Calculated properties

monoclinic Cd4SiSe6 (Cc) was studied in r2SCAN+rVV10, where its E(VB) − E(VB−1) equals 0.00 eV.